When RbBa₂PaS₅ in #71 is calculated with r²SCAN+rVV10, the electron effective mass is 4.50 electron masses.
We ran r²SCAN+rVV10 on Cs2PBr5 in I4mm and found that its electron effective mass is 0.70 electron masses.